At the scalar-relativistic MP2 level, an isolated pair of neutral Zn and Bi atoms (lowest electronic state found, relative to the separate atoms) (remark: not checked against measurements) shows an interatomic potential energy U(r) at r = 0.8 Å of 547.3 eV, an interatomic potential energy U(r) at r = 0.9 Å of 338.1 eV and an interatomic potential energy U(r) at r = 1 Å of 210.2 eV.

At the r2SCAN+rVV10 level, the reaction Si-O + HF → Si-F + H-O of one molecule with one Si-O bond in normal-density amorphous SiO$_2$ generated by bond switching (at one 1.62 Å bond picked for a low transition state, with the attacked Si bonded to 4 O, and the leaving O to 2 Si at an angle of 122° to the bond, at the transition state) (remark: the glass is a bond-switching model; the attacked bond doesn't fully break) shows an attacked-Si Bader charge of 3.27 e, a QTAIM charge of the leaving O atom of -1.56 e, a Bader effective charge of the F atom originating from the molecule of -0.79 e and a transferred-H Bader charge of 0.70 e.

According to rev-vdW-DF2//r2SCAN+rVV10, the etch step (*Si)2(*SiH)Si(NH2) + H2O(g) → (*Si)2(*SiH)Si(OH) + NH3(g) (H2O replacing NH2) on silicon (100)-(2×1) surface whose dimers each carry one NH$_2$ and one H, with NH$_2$ always on the same side of the row (1.18 nm² cell) (remark: r2SCAN+rVV10 missed its lab check on barriers) has an activation barrier relative to the adsorbed reactants of 0.72 eV, an energy of the transition state with respect to the infinitely separated reactants of 0.20 eV and a reverse activation barrier with respect to the adsorbed final state of 0.77 eV.

At the DFT (PBEsol) level, the band of the antisymmetric As-H stretch of AsH2 bonded to Si (one mode per cell) at the reacting site after the step AsH3(g) → AsH2* + H* (at the two atoms of one dimer (bare Si and bare Si)) on clean Si0.5Ge0.5(001)-2×1 (2.5 nm² cell) (remark: not checked against measurements; the product may have lower forms) shows an IR intensity per cell from the dynamic dipole normal to the surface of 3.8 km/mol.

At the transition-state theory on r2SCAN+rVV10 level, the reaction Et* → CH2=CH2* + H* (ligand's decomposition on a metal; following C2H6 → Et* + H) on Ru(0001) clean surface (1.01 nm² cell) shows a log10 of the rate constant in s⁻¹ at 100 °C of 11.8, a log10 of the rate constant in s⁻¹ at 200 °C of 12.0 and a log10 of the rate constant in s⁻¹ at 300 °C of 12.2.

According to HSE06 on r2SCAN geometries, a Ga atom (with a share of the trapped electrons; neighbours O at 1.84, 1.95 and 1.95 Å; nearest metal Ga at 2.41 Å; 2.42 Å from the defect) at interstitial H (charge -1; as a hydroxyl; nearest metals Ga at 2.3 Å, Ga at 2.4 Å, Ga at 2.4 Å, Ga at 2.9 Å and Ga at 3.0 Å) in amorphous gallium zinc oxide with an atomic Ga:Zn ratio of 5:1 (remark: such values missed their lab check; a learned potential made the glass; metals trap two of the electrons, and in HSE06 such forms are almost never as stable as charge +1) has a ⁷¹Ga NMR quadrupolar coupling parameter C_Q of -25.4 MHz and a quadrupole asymmetry parameter η of 0.85.

According to RPBE//rev-vdW-DF2, the (101) surface of Ni2Si [Pnma] (outer planes as cut: Si/Ni/Ni/Ni at depths of 0.0/0.3/0.6/0.7 Å, axes: 5.0 × 3.7 × 7.0 Å) (remark: not checked against measurements) has a work function of 4.77 eV. Measurements on Ni2Si (Pnma) find a work function of 4.94 eV.

At the rev-vdW-DF2 level, dissociation of adsorbed WOF$_3$ into WOF$_2$* and F* on Si-terminated t-WSi$_2$(112) (tetragonal) (remark: this method puts whole depositions too far uphill) shows a reaction energy for separately adsorbed reactants and products of -0.48 eV.

At the ωB97X-D3(BJ) level, gaseous InMe2(NH2) (name: amidodimethylindium) shows an In–C distance (center to ligand) of 2.143 Å, a distance between In and N of 2.019 Å, an angle C-In-C of 130 degrees and a C–In–N valence angle of 115 degrees.

At the ωB97M-V/SMD//B3LYP-D4 with 12 explicit outer waters level, aqueous [Ni(NH3)3(H2O)3]²⁺ (octahedral, triplet) shows a total IAO charge on the outer water molecules of 0.25 e.

At the PBEsol + Kubo-Greenwood level, a random distribution of S on the C sublattice of WC [P$\bar{6}$m2] (2.9 per 100 lattice sites, or 6% of the C sites, atoms at rest, averaged over directions) (remark: not checked against measurements; over 15% unsure, as the sampled cells differ; the extrapolation to zero broadening is over 20% unsure; the cells have too few levels near the Fermi level for a sure extrapolation) shows an electrical resistivity in the T → 0 limit of 33.9 μΩ cm and a residual resistivity per unit defect concentration of 12 μΩ cm per % of sites.

According to r2SCAN+rVV10 on rev-vdW-DF2 geometries, an ordered monolayer of the thiol C12H10S (R-SH → RS* + ½ H2, R = biphenyl-4-yl) on clean (100) facet of TiN (3.74 molecules per nm², 1 per cell) (remark: this kind of calculation missed its lab check; such changes were mostly too negative) has a work function change upon coating of 1.02 eV.

According to BEEF-vdW on rescaled rev-vdW-DF2 geometries, the Mo(110) slab with a single Zn-for-Mo substitution at 2.1 Å depth (remark: the same calculation in rev-vdW-DF2 missed its lab check on pure metals) has a ΔE$_{sub}$ (Zn from Zn(s), Mo to Mo(s)) of 0.65 eV and a segregation energy relative to the equivalent site 4.4 Å below the surface (negative if this site is favored) of 0.13 eV.

At the transition-state theory on r2SCAN+rVV10 (no better than guessing on published processes) level, the initial uptake of bis(2,4-dimethylpentadienyl)ruthenium with no inhibitor on bare Ru(0001) versus AlN(0001), with NH2 on three in four of the top Al atoms and NH3 on the rest (precursor at 10 Pa) (remark: this method missed its lab check on sticking probabilities; first steps on ideal surfaces, not a film's selectivity; this approach missed its lab check on selectivity; uptake on AlN is rough; uptake on Ru(0001) may be too high) shows a log10 of the uptake selectivity for Ru(0001) over AlN (ratio of rates) at 150 °C of 29.2, a log10 of the uptake selectivity for Ru(0001) over AlN (ratio of rates) at 250 °C of 24.6 and a log10 of the uptake selectivity for Ru(0001) over AlN (ratio of rates) at 350 °C of 21.3.

At the ωB97M-V without VV10//ωB97X-D3(BJ) level, gaseous GeMe3(O2CH) (name: (formato)trimethylgermane) shows a permanent electric dipole moment of 2.43 D.

At the PBE0-D3(BJ)/SMD//B3LYP-D4 with 12 explicit outer waters level, the aqueous acid–base equilibrium [PtCl3(OH)(H2O)2] ⇌ H⁺ + [PtCl3(OH)2(H2O)]⁻ (remark: the same calculation in ωB97M-V/SMD missed its lab check; the method's mean absolute error on like measurements is 2.2 log units; a species may have a lower form) shows a pKa value at 25 °C of 2.5.

At the rev-vdW-DF2 level, cyclo[C(CH$_2$CH$_3$)(SiH$_3$)CHCHCHCH]* → cyclo[C(CH$_2$CH$_3$)(SiH$_2$)CHCHCHCH]* + H* on Ru/Si-terminated CsCl-type RuSi(110) (remark: not checked against measurements) shows a reaction energy for separately adsorbed reactants and products of -0.04 eV.

At the r2SCAN-D4//ωB97X-D3(BJ) level, the gas-phase dissociative electron attachment e⁻ + WMe5 → WMe4⁻ + CH3 (remark: not checked against measurements) shows a 0 K thermochemical limit for the reaction of 1.63 eV.

At the r2SCAN molecular dynamics level, one impact of a neutral 8 eV He atom on clean W(100) surface (incident along the normal, on a line that passes 1.63 Å from W at the top and 1.06 Å from W 1.5 Å below the top, slab at 0 K, depths below the host's highest atom, negative above it) (remark: one trajectory, not a mean) shows a rise in potential energy 23.4 fs into the simulation of 6.80 eV, a rise in potential energy 26.6 fs into the simulation of 6.26 eV, a rise in potential energy 39.5 fs into the simulation of 3.91 eV, a rise in potential energy 48.3 fs into the simulation of 1.43 eV, a rise in potential energy 52 fs into the simulation of 0.84 eV and a rise in potential energy 59.2 fs into the simulation of 0.58 eV.

According to r2SCAN meta-GGA, $\mathrm{B_{i}}$ migration in CoAl [Pm$\bar{3}$m] (at the highest saddle for diffusion in three dimensions, B next to 4 Co and 2 Al) (remark: run without spin, though r2SCAN would give the crystal moments) has a lower vibrational energy ħω of B perpendicular to the migration path (host atoms fixed) of 86 meV and an upper local-mode energy ħω_⊥ of boron transverse to the path (frozen host) of 110 meV.

According to HSE06 on r2SCAN+rVV10 geometries, Zn-Mo co-doped wurtzite AlN with 6.25% Zn and 2.08% Mo on the cation sites (stress-free, one quasi-random Al44Zn3MoN48 cell) (remark: this method missed its lab check) has a computed energy band gap (counting any defect levels) of 2.14 eV.

According to LAK ΔSCF on r2SCAN geometries, an O atom (bonded to 1 Al at 1.85 Å and 3 Hf at 2.04 to 2.76 Å; 1.8 Å into the amorphous HfO2 from the electrode's outer plane) in a stack of amorphous HfO$_2$ capacitor with Ti$_3$AlC(001) electrodes (remark: atoms' shifts narrowly missed their lab check; one small model of the interface; the stack's own moments are left out; the shift's zero is unsure by a few tenths of an eV) has a core-level shift (CLS) of O 1s from its mean binding energy in amorphous HfO$_2$ between 3 and 5.5 Å from the metal of -0.64 eV.

At the transition-state theory on r2SCAN+rVV10 level, the reaction C4H4N* + H* → pyrrole at a full inhibitor layer of pyrrole (bound by pyrrole + OH* → C4H4N* + H2O; 2.7 per nm²) on a-Al$_2$O$_3$ slab with 7.2 surface OH per nm² (1.11 nm² cell) (remark: this method missed its lab check on layers' densities and losses; one patch of a glass that a learned potential made; the slab has a lower form) shows an Arrhenius activation energy in the forward direction at 250 °C of 0.51 eV, a common logarithm of the preexponential factor (in s⁻¹) of the forward rate constant at 250 °C of 13.1, a log10 of the forward rate constant in s⁻¹ at 250 °C of 8.2, a common logarithm of the rate coefficient for the reverse process (per second) at 250 °C of 6.3, an Arrhenius desorption energy E$_{des}$ of the gaseous product, T = 250 °C of 0.51 eV and a log10 of the attempt frequency for desorption of the volatile product in s⁻¹ at 250 °C of 15.8.

According to RPBE//rev-vdW-DF2, the reaction Co(tmeda)Cl2* + SiCl3* → Co(tmeda)Cl* + SiCl4* on Co/Si-terminated CoSi(100) (tmeda: tetramethylethylenediamine) (remark: the saddle has no imaginary mode on a rigid slab; the barrier may be far too high, as the path may not begin at the reactant's lowest pose) has a ΔE‡ from the separately adsorbed reactants of 1.85 eV.

At the r2SCAN+rVV10//rev-vdW-DF2 level, the reaction Al(N(CH3)2)F* → AlF* + N(CH3)2* on Al/Ni-terminated NiAl(110) (remark: this method puts whole depositions too far uphill) shows a reaction energy for separately adsorbed reactants and products of 0.94 eV.

According to scalar-relativistic LDA, an isolated pair of neutral Ge and Os atoms (lowest electronic state found, relative to the separate atoms) (remark: not checked against measurements) has an interatomic potential energy U(r) at r = 0.8 Å of 477.5 eV and an interatomic potential energy U(r) at r = 0.9 Å of 288.3 eV.

At the PBEsol on r2SCAN geometries level, the cubic stacking inclusion, four layers thick, on (0001) in Zr [P6$_3$/mmc] (both faces together) (remark: not checked against measurements) shows a fault energy per unit area of 337 mJ/m².

According to r2SCAN+rVV10 on r2SCAN geometries, an additional strontium atom in the amorphous SiO$_2$ matrix (mean over cells' lowest sites) (remark: not checked against measurements; a learned potential made the glass) has a charge-state transition level (+2/0) referenced to the VBM of 4.08 eV.

According to CCSD(T)//ωB97X-D3(BJ), gaseous SiEt (name: ethylsilicon) (remark: not checked against measurements) has a vertical IE of 7.02 eV, an adiabatic IE of 6.82 eV, an EA_v of 0.82 eV and a vertical detachment energy of the anion of 0.95 eV.

According to r2SCAN+rVV10 on rescaled rev-vdW-DF2 geometries, Hf substituting for one Nb atom at a depth of 4.1 Å in Si-terminated NbSi$_2$(10$\bar{1}$2) (remark: the same calculation in rev-vdW-DF2 missed its lab check on pure metals) has a ΔE$_{sub}$ (Hf from Hf(s), Nb to Nb(s)) of 0.31 eV.

According to DD-r2SCAN, a lead atom occupying a gallium lattice site (PbGa) in wurtzite GaN (net spin 0 μB at charge +1 and 1 μB at charge 0) (remark: such values missed their lab check) has an E$_{rel}$ (q = +1, from the q = 0 geometry) of 0.74 eV, an electron–phonon coupling strength (Huang–Rhys factor) in charge state +1, from the geometry of charge state 0 of 11, an effective phonon energy ħΩ in charge state +1, along the +1/0 configuration coordinate of 66 meV, an E$_{rel}$ (q = 0, from the q = +1 geometry) of 0.65 eV, an electron–phonon coupling strength (Huang–Rhys factor) in charge state 0, from the geometry of charge state +1 of 10 and an effective phonon energy ħΩ in charge state 0, along the +1/0 configuration coordinate of 58 meV.

At the HSE06 on r2SCAN geometries level, an O atom (bonded to 2 In, 1 Ga and 1 Zn; 3.83 Å from the defect) at an O vacancy holding one H (charge -1; as H on metal; the missing O was bonded to 2 In and 1 Ga; nearest metals Ga at 1.6 Å, In at 1.9 Å, In at 2.3 Å, In at 3.2 Å and Zn at 3.3 Å) in In-Ga-Zn oxide (amorphous, 1:2:1 metal atomic ratio) (remark: such values missed their lab check; a learned potential made the glass; metals trap two of the electrons, and in HSE06 such forms are almost never as stable as charge +1) shows a ¹⁷O quadrupolar coupling constant C_Q of -3.78 MHz.